Q: What does r2SCAN give for tetragonal La2Ni4PdGa3 (P-4m2)?
A: The electrons per atom (filled shells, Pd 4d) is 9.3, the band centre from the Fermi level (filled shells, Pd 4d) is -3.21 eV, the electrons per atom (filled shells, Ga 4s) is 1.3, the band centre from the Fermi level (filled shells, Ga 4s) is -6.74 eV, the electrons per atom (filled shells, Ga 4p) is 2.3 and the band centre from the Fermi level (filled shells, Ga 4p) is -2.75 eV.

Task: estimate the r2SCAN result for LaFe2Ga2B (P4/mmm).
Answer: interband ε2 (3 eV) 13 and interband ε2 (5 eV) 9.8

Task: estimate the r²SCAN+U result for triclinic Tl2CuNp3O12 (P-1).
Answer: volume 17.8 Å³ per atom

Q: What does r²SCAN+rVV10 give for monoclinic Na2UPuSe4 (P2/m)?
A: The site moments (U) is 2.53 μB and the site moments (Pu) is 4.97 μB.

Task: estimate the r2SCAN result for tetragonal ZnCr5S8 (I-4m2).
Answer: mean Bader charge (Zn) 0.98 e, mean Bader charge (Cr) 1.38 e and mean Bader charge (S) -0.99 e

Q: What does HSE06 give for monoclinic CsK2AsF6 (P21/c)?
A: The calculated least direct gap is 5.79 eV and the calculated band gap with spin-orbit coupling is 5.77 eV.

Task: estimate the r²SCAN+U result for BaTm2NiO5 (Immm) (remark: 4f levels left out).
Answer: energy above hull 17 meV/atom, density 8.58 g/cm³ and net moment without 4f moments 0.00 μB per formula unit

Task: estimate the r2SCAN result for Mg3Ni2Al (Fd-3m).
Answer: interband ε2 (3 eV) 14 and interband ε2 (5 eV) 3.9